* aminated (001) facet of monoclinic HfO2 with bridge sites occupied by NH2 at 3.8 groups/nm² and OH at 3.8 groups/nm², reaction C6H6N* + H* → aniline at a full inhibitor layer of aniline (bound by aniline + NH2* → C6H6N* + NH3; 3.8 per nm²), surface cell area 1.06 nm²: transition-state theory on rev-vdW-DF2//r2SCAN+rVV10 (remark: r2SCAN+rVV10 missed its lab check on layers' densities and losses; the slab has a lower form) Ea(forward, 250 °C) in the Arrhenius rate law 0.66 eV, log10[k₊ (s⁻¹)] for the forward reaction at 250 °C 7.0, log10 of the backward rate constant (s⁻¹) at 250 °C 6.4, Arrhenius activation energy for desorption of the gaseous product at 250 °C 1.37 eV, decadic logarithm of the rate constant for release of the gaseous product from the surface in s⁻¹ at 250 °C 4.8
* wurtzite CoO(0001) with 5.7 bridging OH per nm² (a model of cobalt's native oxide), reaction C3H9OSi* + H* → C3H10OSi at a full inhibitor layer of (dimethylamino)trimethylsilane (bound by SiMe3(NMe2) + H* → SiC3H9* + C2H7N; 2.8 per nm²), 1.40 nm² cell: transition-state theory on rev-vdW-DF2//r2SCAN+rVV10 (remark: r2SCAN+rVV10 missed its lab check on layers' densities and losses; the saddle may be that of another motion; this method nearly closes the oxide's gap) Ea(forward, 250 °C) in the Arrhenius rate law 0.88 eV, log10[k₊ (s⁻¹)] for the forward reaction at 250 °C 5.2, log10 of the backward rate constant (s⁻¹) at 250 °C 12.5